MoP (space group P-6m2), +1.5% biaxial strain in the (0001) plane, other dimensions held | r²SCAN | resistivity times mean free path, ρλ (in the basal plane) 13.19 10⁻¹⁶ Ω m² | resistivity times mean free path, ρλ (along c) 9.383 10⁻¹⁶ Ω m² | energy relative to the unstrained cell 9.611 meV/atom | mean in-plane stress, positive in tension 6.823 GPa
Ta2SiP (space group P4mm) | r2SCAN+D3(BJ)-ATM | resistivity times mean free path, ρλ (in the basal plane) 10.46 10⁻¹⁶ Ω m² | resistivity times mean free path, ρλ (along c) 29.98 10⁻¹⁶ Ω m²
hexagonal zirconium palladium germanide ZrPdGe (space group P6_3mc) | GGA-PBEsol | resistivity times mean free path, ρλ (in the basal plane) 36.77 10⁻¹⁶ Ω m² | resistivity times mean free path, ρλ (along c) 35.57 10⁻¹⁶ Ω m² | Poisson's ratio (Hill average) 0.305 | longitudinal speed of sound in a polycrystal 5.256 km/s | transverse speed of sound in a polycrystal 2.784 km/s | elastic Debye temperature 358.3 K
hexagonal niobium sulfide NbS (space group P-6m2) | GGA-PBEsol | resistivity times mean free path, ρλ (in the basal plane) 9.359 10⁻¹⁶ Ω m² | resistivity times mean free path, ρλ (along c) 6.020 10⁻¹⁶ Ω m²